Calculated properties

At the r2SCAN molecular dynamics level, one impact of a neutral 25 eV Ar atom on fluorinated monoclinic HfO$_{2}$($\bar{1}$11) with 18.3 F per nm², after 4.6 exchanges per nm² of O for 2 F (normal impact, in-plane distance from the aim point 0.85 Å for F (depth 2.1 Å) and 1.61 Å for Hf (depth 2.9 Å), sample at 0 K, depths referenced to the topmost host atom, negative outward) (remark: the total energy wasn't well conserved; one trajectory, not a mean) shows a gain in potential energy (at 264.6 fs) of 10.10 eV and a gain in potential energy (at 306.6 fs) of 7.83 eV.
According to r2SCAN molecular dynamics, one impact of a neutral 15 eV Ar atom on initially adsorbate-free p(2×2) asymmetric-dimer Si(100) slab with F added at an areal density of 13.5 nm⁻² (perpendicular incidence, aimed 0.1 Å off the highest Si atom, path 1.30 Å from F (0.8 Å above the top) and 1.50 Å from F (0.6 Å above the top), substrate at 0 K, depths from the host's highest atom, positive downward, negative above) (remark: the total energy wasn't well conserved; one trajectory, not a mean) has a gain in potential energy (at 1.3 fs) of -0.03 eV, a gain in potential energy (at 8.9 fs) of 0.14 eV, a gain in potential energy (at 16.6 fs) of 1.61 eV, a gain in potential energy (at 26.3 fs) of 6.59 eV, a gain in potential energy (at 30.1 fs) of 7.78 eV and a gain in potential energy (at 52.3 fs) of 5.45 eV.
According to r2SCAN molecular dynamics, the recoil ejection of Si(OH) from the surface of α-quartz SiO2(10-10) with 7.6 vicinal silanols per nm² (26.13 eV of recoil energy imparted along the outward normal to the entire Si(OH) moiety, attached via 3 Si–O bonds with its Si lying 1.35 Å beneath the topmost atom, 1.31 nm² simulation cell, 0 K, single run) has a gain in potential energy (at 60.38 fs) of 17.32 eV, a gain in potential energy (at 92.8 fs) of 20.18 eV, a gain in potential energy (at 125.58 fs) of 18.18 eV and a gain in potential energy (at 152.47 fs) of 18.53 eV.
At the r2SCAN molecular dynamics level, the recoil ejection of O from the surface of p(2×2)-reconstructed Ge(100) slab (initially adsorbate-free, tilted dimers) with O added at a surface density of 3.1 nm⁻² (1.28 nm² slab at 0 K, O launched at 7.963 eV along the outward normal from 0.13 Å below the top atom, 2 bonds to substrate Ge, single run) shows a gain in potential energy (at 5.55 fs) of 0.52 eV, a gain in potential energy (at 11.51 fs) of 2.22 eV, a gain in potential energy (at 17.35 fs) of 4.08 eV, a gain in potential energy (at 26.32 fs) of 5.50 eV, a gain in potential energy (at 37.54 fs) of 6.09 eV and a gain in potential energy (at 50.85 fs) of 6.51 eV.